DFT (r2SCAN) predicts that Ba₂Cu₂CmNbO₈ (P4/mmm, #123) has an atomic volume of 13.4 Å^3/atom.
DFT (r2SCAN) predicts that Y4RhSe2S (P2/m) has an atomic volume of 23.5 Å^3/atom.
r2SCAN+U+rVV10 gives Cs2HgMnCl6 (Fm-3m) an atomic volume of 27.8 Å^3/atom.
DFT (r2SCAN) predicts that NaLiTcO4 (Cmcm) has an atomic volume of 13.2 Å^3/atom.
DFT (r2SCAN) predicts that Ir2VSi (P4/mmm) has an atomic volume of 13.5 Å^3/atom.
DFT (r2SCAN) predicts that Ba3Co4Ga4 (I-42m) has an atomic volume of 21.7 Å^3/atom.
r2SCAN+rVV10 predicts that BiSe₃Y₄ (Cmmm, #65) has an atomic volume of 25.5 Å^3/atom.
DFT (r2SCAN) predicts that Dy₁₁In₉Ni₄ (Cmmm, #65) has an atomic volume of 23.3 Å^3/atom.
r2SCAN+rVV10 predicts that La6Sb2TeS3 (C2/m) has an atomic volume of 29.6 Å^3/atom.
r2SCAN+U gives BaCoO₅Ta (C2/c, #15) an atomic volume of 14.4 Å^3/atom.
DFT (r2SCAN) predicts that LaP₂Rh (R3̄m, #166) has an atomic volume of 18.7 Å^3/atom.
r2SCAN+rVV10 gives AgBrCl₆ (P1̄, #2) an atomic volume of 25.2 Å^3/atom.